formula & symmetry & system & method & remark & result \\
\hline
amorphous oxide with a metal composition of In:Ga:Zn = 4:2:3 & - & In atom (bonded to 6 O at 2.10 to 2.41 Å), defect-free, melt-quenched sample 1 & r2SCAN & such values missed their lab check, which had only other elements; a learned potential made the glass & QCC C_Q for In-115 -233 MHz; EFG tensor asymmetry 0.32 \\
gas-phase dissociative attachment (e + SiCl(NH₂)₃ → NH₂⁻ + SiCl(NH₂)₂) & - & - & B2GP-PLYP-D3(BJ)//ωB97X-D3(BJ) & not checked against measurements & 0 K thermochemical limit for the reaction 4.06 eV \\
the reaction cyclo[C(CH3)(SiH3)CHCHCHCH]* → (MeCp)* + SiH3* on Sc/Si-terminated ScSi(010) (axes c < a < b) & - & - & optB88-vdW//rev-vdW-DF2 & not checked against measurements; the program warned about an electronic state & reaction energy relative to isolated adsorbed species, without coadsorbate interactions -1.25 eV \\
Al-for-Ti substitution in amorphous Ti₄₂C₁₇N₄₁ & - & site-averaged & r2SCAN & not checked against measurements; a learned potential made the glass; sites were chosen for an easy hop of the host's atom & attractive interaction energy with a neighbouring Ti vacancy (negative if repulsive) 0.07 eV; activation barrier for a jump into an adjacent vacant Ti site 0.96 eV; excess activation energy of vacancy-mediated hopping over Ti's own (hop barrier difference less vacancy binding) -0.72 eV \\
hydroxylated monoclinic-phase HfO₂ (001), bridging OH site density 7.6 per nm² & - & reaction O-H* + Ti(OiPr)4 → O-Ti(OiPr)3* + iPrOH (first ligand exchange), 1.06 nm² supercell & transition-state theory on rev-vdW-DF2//r²SCAN+rVV10 & r2SCAN+rVV10 missed its lab check on barriers; a lower path may exist; crowded by its periodic images & log10 k_ads→TS (k in s⁻¹) at 100 °C 8.7; log10 k_ads→TS (k in s⁻¹) at 200 °C 9.6; log10 k_ads→TS (k in s⁻¹) at 300 °C 10.1; log10 k_ads→TS (k in s⁻¹) at 400 °C 10.5 \\
isolated system of one neutral bromine atom and one neutral niobium atom & - & lowest-energy state found, with respect to the isolated atoms & scalar-relativistic Hartree-Fock & not checked against measurements & V(r = 0.7 Å) 693.6 eV; V(r = 0.8 Å) 434.1 eV; V(r = 0.9 Å) 282.6 eV; V(r = 1 Å) 187.0 eV; V(r = 1.1 Å) 125.5 eV; V(r = 1.2 Å) 83.63 eV \\
an isolated pair of neutral Mn and Ir atoms & - & lowest electronic state found, spin-unrestricted & scalar-relativistic LDA & unlike r2SCAN's & net number of unpaired spins at a separation of 1.1 Å 2; net number of unpaired spins at a separation of 2 Å 4 \\
LaRhZn & Pnma, no. 62 & DFT-r2SCAN optimised structure, b0 < a0 < c0 & r2SCAN & - & Fermi velocity averaged over the Fermi surface 3.79 ×10⁵ m/s \\